Relaxed structures from a DFT study of Sc on Si's site at the Si core of the basal 30° Shockley partial in SiC (P63mc)

They can include metastable forms and reference structures, such as a clean host or a free molecule. Learned potentials proposed many of the starting structures, and made any amorphous part.

The defect in the perfect supercell (C448ScSi447, charge +1, net moment 1.5 μB), relaxed in r2SCAN:
896
Lattice="18.6574 -20.1532 -1.5388 18.6574 20.1532 1.5388 0 0 12.3107" pbc="T T T"
Si 17.766 -17.618 -0.009
C 17.759 -15.721 0.013
Si 15.987 -15.109 0.002
Si 21.326 -15.109 -0.001
C 15.988 -13.222 0
C 21.325 -13.222 0.002
Si 14.213 -12.594 -0.001
Si 19.545 -12.595 -0.001
Si 24.877 -12.596 0
C 14.214 -10.7 0
C 19.546 -10.701 0
C 24.876 -10.702 0
Si 10.662 -10.079 0
Si 15.992 -10.077 0
Si 21.323 -10.077 0.001
Si 26.653 -10.078 0.001
C 10.663 -8.19 0
C 15.992 -8.189 0
C 21.322 -8.189 0
C 26.652 -8.19 0
Si 7.111 -7.561 0
Si 12.44 -7.559 0
Si 17.769 -7.558 0
Si 23.099 -7.558 0
Si 28.429 -7.559 0
C 7.113 -5.666 0
C 12.441 -5.664 0
C 17.77 -5.664 0
C 23.099 -5.664 0
C 28.428 -5.665 0
Si 5.337 -5.044 -0.001
Si 10.665 -5.041 -0.001
Si 15.993 -5.04 -0.001
Si 21.322 -5.04 -0.001
Si 26.651 -5.04 0
Si 31.98 -5.04 0
C 5.339 -3.155 0
C 10.666 -3.152 0
C 15.994 -3.152 0
C 21.322 -3.152 0
C 26.649 -3.152 0
C 31.979 -3.151 0
Si 3.563 -2.53 -0.003
Si 8.89 -2.521 -0.001
Si 14.218 -2.52 0
Si 19.545 -2.52 0
Si 24.873 -2.52 0
Si 30.2 -2.52 0
C 35.309 -0.695 -0.004
C 3.559 -0.631 -0.002
C 8.892 -0.626 -0.001
C 14.218 -0.626 0
C 19.545 -0.626 0
C 24.872 -0.626 0
C 30.193 -0.626 0
Si 10.668 -0.002 0
Si 15.994 -0.002 0
Si 21.321 -0.002 0
Si 26.648 -0.002 0
Si 31.97 -0.003 -0.001
C 18.654 -18.259 1.543
Si 20.435 -17.632 1.54
C 15.098 -15.738 1.541
C 20.433 -15.738 1.537
Si 18.653 -15.108 1.54
C 13.325 -13.226 1.539
C 18.658 -13.222 1.541
C 23.989 -13.227 1.539
Si 16.879 -12.594 1.538
Si 22.212 -12.594 1.539
C 11.549 -10.702 1.539
C 16.88 -10.7 1.539
C 22.212 -10.7 1.54
Si 13.327 -10.077 1.539
Si 18.658 -10.077 1.539
Si 23.988 -10.078 1.54
C 7.998 -8.191 1.539
C 13.327 -8.189 1.539
C 18.657 -8.189 1.539
C 23.987 -8.189 1.539
C 29.317 -8.191 1.539
Si 9.775 -7.56 1.539
Si 15.105 -7.558 1.539
Si 20.434 -7.558 1.539
Si 25.764 -7.559 1.539
C 9.777 -5.665 1.539
C 15.105 -5.664 1.539
C 20.434 -5.664 1.539
C 25.763 -5.664 1.539
C 31.092 -5.665 1.539
Si 8.001 -5.042 1.538
Si 13.329 -5.04 1.538
Si 18.657 -5.04 1.538
Si 23.986 -5.04 1.538
Si 29.315 -5.041 1.539
C 8.003 -3.153 1.539
C 13.33 -3.152 1.539
C 18.658 -3.151 1.539
C 23.985 -3.152 1.539
C 29.313 -3.152 1.539
Si 6.228 -2.522 1.539
Si 11.554 -2.521 1.538
Si 16.881 -2.52 1.538
Si 22.209 -2.52 1.538
Si 27.537 -2.521 1.539
Si 32.858 -2.519 1.544
C 6.23 -0.627 1.537
C 11.555 -0.626 1.538
C 16.881 -0.626 1.539
C 22.209 -0.626 1.539
C 27.534 -0.626 1.539
Si 8.007 -0.001 1.537
Si 13.331 -0.002 1.539
Si 18.658 -0.002 1.539
Si 23.985 -0.002 1.539
Si 29.309 -0.001 1.541
Si 34.602 -0.002 1.541
C 2.673 1.891 1.54
C 8.001 1.887 1.538
C 13.329 1.887 1.539
C 18.657 1.887 1.539
C 23.985 1.887 1.539
C 29.313 1.887 1.539
C 34.641 1.889 1.541
Si 4.451 2.524 1.539
Si 9.778 2.519 1.539
Si 15.106 2.518 1.539
Si 20.434 2.518 1.539
Si 25.762 2.518 1.539
Si 31.091 2.518 1.539
C 4.447 4.416 1.54
C 9.776 4.413 1.539
C 15.105 4.412 1.539
C 20.434 4.412 1.539
C 25.763 4.412 1.539
C 31.093 4.413 1.539
Si 7.998 5.038 1.538
Si 13.328 5.037 1.538
Si 18.657 5.036 1.538
Si 23.987 5.036 1.538
Si 29.316 5.037 1.538
C 7.997 6.926 1.539
C 13.327 6.925 1.539
C 18.657 6.925 1.539
C 23.987 6.925 1.539
C 29.317 6.925 1.539
Si 11.55 7.556 1.538
Si 16.88 7.556 1.539
Si 22.211 7.555 1.538
Si 27.541 7.556 1.538
C 22.212 9.45 1.539
C 11.549 9.45 1.539
C 16.881 9.45 1.539
C 27.542 9.45 1.539
Si 13.326 10.074 1.54
Si 18.657 10.073 1.54
Si 23.99 10.072 1.539
C 13.325 11.962 1.539
C 18.657 11.962 1.539
C 23.991 11.959 1.539
Si 15.101 12.592 1.54
Si 20.433 12.594 1.539
C 15.1 14.486 1.539
C 20.433 14.493 1.539
Si 18.657 15.131 1.54
C 18.658 17.062 1.542
Si 16.82 17.627 1.539
Si 18.638 -20.136 1.598
C 32.829 -0.626 1.56
Si 2.735 0.013 1.564
Sc 18.68 20.016 1.583
C 1.058 -0.729 1.83
Si 17.762 -17.625 3.081
C 17.766 -15.735 3.079
Si 15.988 -15.114 3.077
Si 21.322 -15.115 3.077
C 15.991 -13.226 3.078
C 21.323 -13.227 3.078
Si 14.214 -12.595 3.077
Si 19.546 -12.593 3.078
Si 24.877 -12.596 3.078
C 14.215 -10.701 3.078
C 19.547 -10.7 3.078
C 24.877 -10.702 3.078
Si 10.662 -10.079 3.078
Si 15.992 -10.077 3.078
Si 21.323 -10.077 3.079
Si 26.653 -10.078 3.078
C 10.663 -8.19 3.078
C 15.992 -8.189 3.078
C 21.322 -8.189 3.078
C 26.652 -8.19 3.078
Si 7.111 -7.561 3.078
Si 12.44 -7.559 3.078
Si 17.769 -7.558 3.078
Si 23.099 -7.558 3.078
Si 28.429 -7.559 3.078
C 7.113 -5.667 3.078
C 12.441 -5.664 3.078
C 17.77 -5.664 3.077
C 23.098 -5.664 3.077
C 28.427 -5.665 3.078
Si 5.337 -5.045 3.078
Si 10.665 -5.041 3.077
Si 15.993 -5.04 3.077
Si 21.322 -5.04 3.077
Si 26.65 -5.04 3.077
Si 31.978 -5.043 3.079
C 5.343 -3.157 3.08
C 10.666 -3.152 3.078
C 15.994 -3.152 3.078
C 21.321 -3.151 3.078
C 26.649 -3.152 3.078
C 31.974 -3.155 3.082
Si 3.571 -2.528 3.085
Si 8.891 -2.521 3.077
Si 14.218 -2.52 3.077
Si 19.545 -2.52 3.077
Si 24.873 -2.52 3.077
Si 30.198 -2.521 3.08
C 3.599 -0.632 3.105
C 8.892 -0.626 3.077
C 14.218 -0.626 3.077
C 19.545 -0.626 3.078
C 24.871 -0.626 3.078
C 30.188 -0.627 3.084
C 35.53 -0.63 3.076
Si 5.365 0.003 3.085
Si 10.668 -0.002 3.077
Si 15.994 -0.002 3.078
Si 21.321 -0.002 3.078
Si 26.647 -0.001 3.079
Si 31.959 0.001 3.089
C 5.34 1.889 3.078
C 10.666 1.887 3.077
C 15.993 1.887 3.077
C 21.321 1.887 3.077
C 26.649 1.887 3.078
C 31.975 1.889 3.081
Si 7.116 2.521 3.078
Si 12.442 2.518 3.078
Si 17.77 2.518 3.078
Si 23.098 2.518 3.078
Si 28.426 2.519 3.078
Si 33.754 2.521 3.077
C 7.111 4.414 3.078
C 12.44 4.412 3.078
C 17.769 4.412 3.078
C 23.098 4.412 3.077
C 28.427 4.413 3.077
Si 5.334 5.038 3.078
Si 10.663 5.037 3.077
Si 15.993 5.036 3.077
Si 21.322 5.036 3.077
Si 26.651 5.037 3.077
Si 31.98 5.038 3.078
C 10.662 6.925 3.078
C 15.992 6.925 3.078
C 21.322 6.925 3.078
C 26.652 6.925 3.078
Si 8.885 7.557 3.077
Si 14.215 7.556 3.077
Si 19.546 7.555 3.077
Si 24.876 7.555 3.077
Si 30.206 7.557 3.077
C 24.877 9.449 3.078
C 8.884 9.451 3.078
C 14.215 9.45 3.078
C 19.546 9.45 3.078
Si 10.661 10.074 3.078
Si 15.992 10.074 3.079
Si 21.323 10.073 3.078
Si 26.654 10.073 3.078
C 15.992 11.963 3.078
C 21.324 11.963 3.077
Si 12.436 12.593 3.078
Si 17.769 12.594 3.076
Si 23.104 12.588 3.078
C 17.768 14.493 3.076
C 23.108 14.481 3.078
Si 15.984 15.104 3.082
Si 21.333 15.095 3.079
C 15.978 16.984 3.091
C 21.349 16.978 3.082
Si 19.578 17.581 3.13
C 18.652 -18.261 4.616
Si 20.433 -17.634 4.618
C 15.1 -15.739 4.616
C 20.434 -15.74 4.616
Si 18.655 -15.114 4.617
C 13.325 -13.227 4.617
C 18.658 -13.226 4.617
C 23.989 -13.228 4.616
Si 16.88 -12.595 4.616
Si 22.211 -12.596 4.616
C 11.55 -10.702 4.617
C 16.881 -10.701 4.617
C 22.212 -10.702 4.617
Si 13.327 -10.078 4.617
Si 18.658 -10.077 4.617
Si 23.988 -10.078 4.617
C 7.998 -8.191 4.617
C 13.328 -8.19 4.616
C 18.657 -8.189 4.616
C 23.987 -8.19 4.616
C 29.317 -8.191 4.617
Si 9.775 -7.56 4.617
Si 15.105 -7.558 4.617
Si 20.434 -7.558 4.617
Si 25.764 -7.559 4.617
C 9.777 -5.665 4.617
C 15.105 -5.664 4.616
C 20.434 -5.663 4.616
C 25.763 -5.665 4.616
C 31.091 -5.667 4.618
Si 8.001 -5.042 4.617
Si 13.329 -5.04 4.616
Si 18.657 -5.04 4.616
Si 23.986 -5.04 4.616
Si 29.314 -5.042 4.617
C 8.004 -3.153 4.617
C 13.33 -3.152 4.616
C 18.658 -3.151 4.616
C 23.985 -3.152 4.616
C 29.311 -3.153 4.618
Si 6.23 -2.523 4.619
Si 11.555 -2.521 4.616
Si 16.881 -2.52 4.616
Si 22.209 -2.52 4.616
Si 27.535 -2.521 4.617
Si 32.864 -2.522 4.618
C 0.897 -0.634 4.647
C 6.238 -0.628 4.622
C 11.556 -0.626 4.616
C 16.881 -0.626 4.617
C 22.208 -0.626 4.616
C 27.532 -0.626 4.618
C 32.861 -0.627 4.618
Si 2.678 0 4.625
Si 8.012 -0.001 4.619
Si 13.332 -0.002 4.616
Si 18.658 -0.002 4.617
Si 23.984 -0.002 4.617
Si 29.306 -0.001 4.62
Si 34.636 0 4.619
C 2.668 1.886 4.617
C 8.003 1.887 4.617
C 13.33 1.887 4.616
C 18.657 1.887 4.616
C 23.985 1.887 4.616
C 29.312 1.888 4.618
C 34.644 1.888 4.616
Si 4.447 2.519 4.617
Si 9.779 2.519 4.617
Si 15.106 2.518 4.617
Si 20.434 2.518 4.617
Si 25.761 2.518 4.617
Si 31.089 2.521 4.618
C 4.443 4.412 4.616
C 9.776 4.413 4.617
C 15.105 4.412 4.616
C 20.434 4.412 4.616
C 25.763 4.413 4.616
C 31.091 4.415 4.617
Si 7.999 5.038 4.617
Si 13.328 5.036 4.616
Si 18.657 5.036 4.616
Si 23.986 5.036 4.616
Si 29.315 5.038 4.616
C 7.997 6.926 4.617
C 13.327 6.925 4.616
C 18.657 6.924 4.617
C 23.987 6.925 4.617
C 29.317 6.926 4.617
Si 11.55 7.556 4.616
Si 16.88 7.555 4.616
Si 22.211 7.556 4.616
Si 27.541 7.556 4.616
C 11.549 9.45 4.617
C 16.88 9.449 4.617
C 22.211 9.45 4.617
C 27.542 9.45 4.617
Si 13.326 10.073 4.617
Si 18.657 10.073 4.617
Si 23.989 10.072 4.617
C 13.324 11.961 4.617
C 18.657 11.962 4.616
C 23.99 11.961 4.617
Si 15.101 12.59 4.619
Si 20.435 12.589 4.618
C 15.098 14.482 4.62
C 20.435 14.483 4.618
Si 18.652 15.094 4.624
C 18.647 16.977 4.638
Si 16.872 17.624 4.619
Si 17.764 -17.63 6.158
C 17.766 -15.737 6.154
Si 15.989 -15.115 6.155
Si 21.322 -15.116 6.156
C 15.991 -13.226 6.155
C 21.323 -13.227 6.155
Si 14.214 -12.596 6.155
Si 19.546 -12.594 6.155
Si 24.877 -12.596 6.155
C 14.215 -10.701 6.155
C 19.546 -10.7 6.155
C 24.877 -10.702 6.155
Si 10.662 -10.079 6.156
Si 15.992 -10.077 6.156
Si 21.323 -10.077 6.155
Si 26.653 -10.079 6.156
C 10.663 -8.19 6.155
C 15.992 -8.189 6.155
C 21.322 -8.189 6.155
C 26.652 -8.191 6.155
Si 7.11 -7.56 6.156
Si 12.44 -7.559 6.156
Si 17.769 -7.558 6.156
Si 23.099 -7.558 6.156
Si 28.428 -7.56 6.156
C 7.111 -5.665 6.155
C 12.441 -5.665 6.155
C 17.77 -5.664 6.155
C 23.098 -5.664 6.155
C 28.426 -5.666 6.155
Si 5.334 -5.042 6.155
Si 10.665 -5.041 6.155
Si 15.993 -5.04 6.155
Si 21.322 -5.04 6.155
Si 26.65 -5.041 6.155
Si 31.978 -5.042 6.155
C 5.337 -3.153 6.155
C 10.668 -3.153 6.155
C 15.994 -3.152 6.155
C 21.322 -3.152 6.155
C 26.648 -3.153 6.155
C 31.977 -3.154 6.156
Si 3.56 -2.522 6.157
Si 8.893 -2.521 6.155
Si 14.218 -2.52 6.155
Si 19.545 -2.52 6.155
Si 24.872 -2.521 6.155
Si 30.2 -2.521 6.155
C 3.566 -0.628 6.156
C 8.898 -0.627 6.155
C 14.218 -0.626 6.155
C 19.545 -0.626 6.155
C 24.869 -0.626 6.155
C 30.198 -0.626 6.155
C 35.529 -0.627 6.154
Si 5.344 -0.001 6.156
Si 10.671 -0.001 6.155
Si 15.994 -0.002 6.156
Si 21.321 -0.002 6.156
Si 26.644 -0.001 6.156
Si 31.975 -0.001 6.156
Si 37.3 0.008 6.16
C 5.336 1.886 6.155
C 10.667 1.887 6.155
C 15.993 1.887 6.155
C 21.321 1.887 6.155
C 26.648 1.887 6.155
C 31.978 1.888 6.155
Si 7.113 2.519 6.156
Si 12.443 2.519 6.155
Si 17.77 2.518 6.156
Si 23.098 2.518 6.156
Si 28.424 2.52 6.156
Si 33.755 2.52 6.157
C 7.11 4.413 6.155
C 12.441 4.413 6.155
C 17.77 4.412 6.155
C 23.098 4.412 6.155
C 28.426 4.414 6.155
Si 5.332 5.037 6.155
Si 10.664 5.037 6.155
Si 15.993 5.036 6.155
Si 21.322 5.036 6.155
Si 26.65 5.037 6.155
Si 31.98 5.038 6.155
C 10.662 6.925 6.155
C 15.992 6.924 6.155
C 21.322 6.925 6.155
C 26.652 6.925 6.155
Si 8.885 7.557 6.155
Si 14.215 7.555 6.155
Si 19.546 7.555 6.155
Si 24.876 7.556 6.155
Si 30.206 7.557 6.155
C 14.214 9.449 6.156
C 19.546 9.45 6.155
C 24.877 9.45 6.156
C 8.884 9.45 6.155
Si 10.661 10.074 6.156
Si 15.991 10.071 6.157
Si 21.323 10.072 6.156
Si 26.654 10.074 6.156
C 15.99 11.958 6.157
C 21.324 11.961 6.156
Si 12.436 12.592 6.156
Si 17.766 12.587 6.158
Si 23.101 12.592 6.156
C 17.763 14.479 6.16
C 23.102 14.487 6.155
Si 15.986 15.108 6.157
Si 21.324 15.108 6.156
C 15.986 16.998 6.158
C 21.326 16.999 6.157
Si 19.546 17.623 6.166
C 18.655 -18.265 7.691
Si 20.433 -17.634 7.695
C 15.098 -15.738 7.692
C 20.433 -15.738 7.695
Si 18.654 -15.11 7.693
C 13.325 -13.227 7.694
C 18.658 -13.223 7.692
C 23.989 -13.227 7.693
Si 16.88 -12.595 7.694
Si 22.212 -12.594 7.693
C 11.55 -10.702 7.694
C 16.88 -10.7 7.694
C 22.212 -10.7 7.693
Si 13.327 -10.078 7.695
Si 18.658 -10.077 7.695
Si 23.988 -10.078 7.694
C 7.998 -8.191 7.694
C 13.328 -8.189 7.694
C 18.657 -8.189 7.694
C 23.987 -8.19 7.694
C 29.317 -8.191 7.694
Si 9.775 -7.56 7.694
Si 15.105 -7.558 7.694
Si 20.434 -7.558 7.694
Si 25.764 -7.559 7.695
C 9.777 -5.665 7.694
C 15.105 -5.664 7.694
C 20.434 -5.664 7.694
C 25.763 -5.665 7.694
C 31.091 -5.667 7.694
Si 8.001 -5.042 7.693
Si 13.329 -5.04 7.694
Si 18.657 -5.04 7.694
Si 23.986 -5.04 7.694
Si 29.314 -5.041 7.693
C 8.004 -3.153 7.693
C 13.33 -3.152 7.694
C 18.658 -3.151 7.694
C 23.985 -3.152 7.694
C 29.312 -3.153 7.693
Si 6.229 -2.521 7.692
Si 11.555 -2.521 7.694
Si 16.881 -2.52 7.694
Si 22.209 -2.52 7.694
Si 27.535 -2.521 7.693
Si 32.865 -2.521 7.693
C 0.891 -0.628 7.661
C 6.239 -0.627 7.688
C 11.556 -0.626 7.694
C 16.881 -0.626 7.694
C 22.208 -0.626 7.694
C 27.531 -0.626 7.692
C 32.862 -0.626 7.692
Si 2.673 -0.002 7.691
Si 8.011 -0.001 7.692
Si 13.331 -0.002 7.695
Si 18.658 -0.002 7.695
Si 23.984 -0.002 7.695
Si 29.306 -0.001 7.691
Si 34.639 -0.002 7.695
C 2.667 1.886 7.693
C 8.003 1.887 7.693
C 13.33 1.887 7.694
C 18.658 1.887 7.694
C 23.985 1.887 7.694
C 29.312 1.888 7.693
C 34.644 1.887 7.694
Si 4.445 2.518 7.694
Si 9.779 2.519 7.694
Si 15.106 2.518 7.695
Si 20.434 2.518 7.695
Si 25.761 2.518 7.695
Si 31.089 2.521 7.693
C 4.443 4.413 7.694
C 9.776 4.413 7.694
C 15.105 4.412 7.694
C 20.434 4.412 7.694
C 25.763 4.413 7.694
C 31.091 4.415 7.693
Si 7.999 5.037 7.693
Si 13.328 5.036 7.694
Si 18.657 5.036 7.694
Si 23.986 5.036 7.694
Si 29.315 5.038 7.693
C 7.997 6.925 7.694
C 13.327 6.924 7.694
C 18.658 6.924 7.694
C 23.987 6.925 7.694
C 29.317 6.926 7.694
Si 11.55 7.556 7.694
Si 16.88 7.554 7.694
Si 22.211 7.555 7.694
Si 27.541 7.556 7.694
C 11.549 9.45 7.694
C 16.881 9.448 7.695
C 22.212 9.45 7.695
C 27.542 9.45 7.694
Si 13.326 10.073 7.695
Si 18.658 10.071 7.695
Si 23.989 10.073 7.695
C 13.324 11.961 7.694
C 18.658 11.959 7.695
C 23.989 11.962 7.694
Si 15.101 12.591 7.695
Si 20.434 12.591 7.695
C 15.098 14.485 7.695
C 20.434 14.487 7.695
Si 18.654 15.106 7.696
C 18.653 16.994 7.696
Si 16.875 17.63 7.695
Si 17.77 -17.626 9.241
C 17.76 -15.725 9.221
Si 15.989 -15.111 9.23
Si 21.326 -15.11 9.232
C 15.989 -13.223 9.233
C 21.325 -13.223 9.231
Si 14.213 -12.594 9.233
Si 19.545 -12.596 9.233
Si 24.877 -12.596 9.232
C 14.214 -10.7 9.233
C 19.546 -10.701 9.233
C 24.876 -10.702 9.233
Si 10.662 -10.079 9.233
Si 15.992 -10.078 9.234
Si 21.323 -10.078 9.233
Si 26.653 -10.079 9.233
C 10.663 -8.19 9.233
C 15.992 -8.189 9.233
C 21.322 -8.189 9.233
C 26.652 -8.19 9.233
Si 7.11 -7.561 9.233
Si 12.44 -7.559 9.233
Si 17.769 -7.558 9.233
Si 23.099 -7.558 9.233
Si 28.429 -7.559 9.234
C 7.112 -5.666 9.232
C 12.441 -5.664 9.233
C 17.77 -5.664 9.233
C 23.098 -5.664 9.233
C 28.427 -5.665 9.233
Si 5.336 -5.043 9.232
Si 10.665 -5.041 9.232
Si 15.993 -5.04 9.232
Si 21.322 -5.04 9.232
Si 26.65 -5.04 9.233
Si 31.979 -5.043 9.231
C 5.341 -3.155 9.231
C 10.666 -3.152 9.233
C 15.994 -3.152 9.233
C 21.322 -3.152 9.233
C 26.649 -3.152 9.233
C 31.975 -3.155 9.229
Si 3.567 -2.521 9.229
Si 8.891 -2.521 9.232
Si 14.218 -2.52 9.233
Si 19.545 -2.52 9.233
Si 24.873 -2.52 9.233
Si 30.198 -2.521 9.23
C 3.597 -0.627 9.212
C 8.892 -0.626 9.233
C 14.218 -0.626 9.233
C 19.545 -0.626 9.233
C 24.871 -0.626 9.233
C 30.187 -0.627 9.226
C 35.532 -0.63 9.231
Si 0.002 -0.001 9.204
Si 5.356 0.001 9.223
Si 10.668 -0.002 9.233
Si 15.994 -0.002 9.233
Si 21.321 -0.002 9.234
Si 26.647 -0.002 9.233
Si 31.959 0.001 9.222
C 5.34 1.888 9.231
C 10.666 1.887 9.233
C 15.994 1.887 9.233
C 21.321 1.887 9.233
C 26.649 1.887 9.233
C 31.975 1.889 9.229
Si 7.114 2.52 9.232
Si 12.442 2.518 9.233
Si 17.77 2.518 9.233
Si 23.098 2.518 9.233
Si 28.426 2.519 9.233
Si 33.755 2.52 9.234
C 7.111 4.414 9.232
C 12.44 4.412 9.233
C 17.77 4.412 9.233
C 23.098 4.412 9.233
C 28.427 4.413 9.233
Si 5.333 5.038 9.232
Si 10.663 5.037 9.232
Si 15.993 5.036 9.233
Si 21.322 5.036 9.233
Si 26.651 5.037 9.232
Si 31.98 5.038 9.232
C 10.662 6.925 9.233
C 15.992 6.924 9.233
C 21.322 6.925 9.233
C 26.652 6.925 9.233
Si 8.885 7.556 9.233
Si 14.215 7.555 9.233
Si 19.546 7.555 9.233
Si 24.876 7.556 9.233
Si 30.206 7.557 9.233
C 14.214 9.449 9.233
C 19.546 9.45 9.234
C 24.877 9.45 9.233
C 8.884 9.45 9.233
Si 10.661 10.074 9.234
Si 15.991 10.071 9.233
Si 21.323 10.073 9.234
Si 26.654 10.074 9.233
C 15.99 11.959 9.233
C 21.324 11.961 9.233
Si 12.436 12.592 9.233
Si 17.766 12.588 9.233
Si 23.101 12.593 9.233
C 17.764 14.48 9.232
C 23.102 14.488 9.233
Si 15.987 15.109 9.232
Si 21.324 15.111 9.233
C 15.986 16.998 9.232
C 21.325 17.001 9.233
Si 19.545 17.631 9.228
C 1.002 -0.698 10.572
C 32.828 -0.625 10.749
Si 2.694 -0.001 10.739
C 18.658 -18.143 10.775
Si 20.427 -17.619 10.768
C 15.102 -15.738 10.772
C 20.45 -15.723 10.772
Si 18.656 -15.124 10.771
C 13.325 -13.227 10.772
C 18.657 -13.228 10.772
C 23.989 -13.227 10.772
Si 16.88 -12.596 10.771
Si 22.211 -12.595 10.771
C 11.549 -10.702 10.772
C 16.88 -10.701 10.772
C 22.211 -10.701 10.772
Si 13.327 -10.077 10.772
Si 18.657 -10.077 10.772
Si 23.988 -10.078 10.772
C 7.998 -8.191 10.772
C 13.327 -8.189 10.772
C 18.657 -8.189 10.772
C 23.987 -8.19 10.772
C 29.317 -8.191 10.772
Si 9.775 -7.559 10.772
Si 15.105 -7.558 10.772
Si 20.434 -7.558 10.772
Si 25.764 -7.559 10.772
C 9.776 -5.665 10.771
C 15.105 -5.664 10.772
C 20.434 -5.664 10.772
C 25.763 -5.664 10.772
C 31.093 -5.665 10.772
Si 8.001 -5.042 10.771
Si 13.329 -5.04 10.771
Si 18.657 -5.04 10.771
Si 23.986 -5.04 10.771
Si 29.315 -5.041 10.771
C 8.002 -3.153 10.771
C 13.33 -3.152 10.772
C 18.658 -3.152 10.772
C 23.985 -3.152 10.772
C 29.313 -3.152 10.772
Si 6.227 -2.522 10.77
Si 11.554 -2.521 10.771
Si 16.881 -2.52 10.771
Si 22.209 -2.52 10.771
Si 27.537 -2.521 10.771
Si 32.859 -2.518 10.766
C 6.23 -0.627 10.77
C 11.555 -0.626 10.772
C 16.881 -0.626 10.772
C 22.209 -0.626 10.772
C 27.534 -0.626 10.771
Si 8.005 -0.001 10.772
Si 13.331 -0.002 10.772
Si 18.658 -0.002 10.772
Si 23.985 -0.002 10.772
Si 29.309 -0.002 10.771
Si 34.606 -0.004 10.762
C 2.671 1.888 10.769
C 8.001 1.887 10.771
C 13.329 1.887 10.772
C 18.658 1.887 10.772
C 23.985 1.887 10.772
C 29.313 1.887 10.771
C 34.642 1.887 10.769
Si 4.446 2.521 10.769
Si 9.778 2.519 10.772
Si 15.106 2.518 10.772
Si 20.434 2.518 10.772
Si 25.762 2.518 10.772
Si 31.091 2.518 10.771
C 4.447 4.414 10.77
C 9.776 4.413 10.772
C 15.105 4.412 10.772
C 20.434 4.412 10.772
C 25.763 4.412 10.772
C 31.093 4.413 10.772
Si 7.998 5.037 10.771
Si 13.328 5.036 10.772
Si 18.657 5.036 10.771
Si 23.987 5.036 10.771
Si 29.317 5.037 10.771
C 7.997 6.925 10.772
C 13.327 6.925 10.772
C 18.657 6.925 10.772
C 23.987 6.925 10.772
C 29.317 6.925 10.772
Si 11.55 7.556 10.772
Si 16.88 7.555 10.772
Si 22.211 7.556 10.772
Si 27.541 7.556 10.771
C 11.549 9.45 10.772
C 16.881 9.45 10.772
C 22.212 9.45 10.772
C 27.542 9.45 10.772
Si 13.326 10.073 10.773
Si 18.657 10.074 10.773
Si 23.989 10.073 10.772
C 13.324 11.961 10.772
C 18.657 11.963 10.774
C 23.99 11.961 10.771
Si 15.101 12.59 10.771
Si 20.435 12.592 10.772
C 15.098 14.482 10.769
C 20.435 14.485 10.771
Si 18.654 15.103 10.767
C 18.65 16.982 10.759
Si 16.875 17.628 10.77
Si 5.343 -0.001 12.308
C 5.335 1.887 12.31
C 10.665 1.887 12.31
C 15.993 1.887 12.311
C 21.322 1.887 12.311
C 26.649 1.887 12.311
C 31.978 1.886 12.31
Si 7.113 2.519 12.31
Si 12.442 2.518 12.311
Si 17.77 2.518 12.311
Si 23.098 2.518 12.311
Si 28.427 2.518 12.311
Si 33.757 2.519 12.31
C 7.111 4.413 12.31
C 12.44 4.412 12.311
C 17.769 4.412 12.311
C 23.098 4.412 12.31
C 28.428 4.412 12.31
Si 5.333 5.039 12.309
Si 10.663 5.037 12.31
Si 15.993 5.036 12.31
Si 21.322 5.036 12.31
Si 26.652 5.036 12.31
Si 31.983 5.037 12.31
C 10.662 6.925 12.311
C 15.992 6.925 12.311
C 21.322 6.925 12.311
C 26.653 6.925 12.311
Si 8.885 7.557 12.31
Si 14.216 7.556 12.31
Si 19.546 7.555 12.31
Si 24.876 7.555 12.31
Si 30.206 7.557 12.31
C 24.877 9.449 12.31
C 8.884 9.451 12.311
C 14.215 9.45 12.311
C 19.546 9.45 12.311
Si 10.661 10.074 12.311
Si 15.992 10.074 12.311
Si 21.323 10.074 12.312
Si 26.654 10.073 12.311
C 15.992 11.964 12.311
C 21.323 11.963 12.312
Si 12.436 12.593 12.311
Si 17.77 12.596 12.314
Si 23.103 12.59 12.311
C 17.769 14.496 12.315
C 23.107 14.482 12.31
Si 15.984 15.105 12.306
Si 21.331 15.103 12.309
C 15.979 16.984 12.299
C 21.342 16.984 12.308
Si 19.576 17.623 12.262
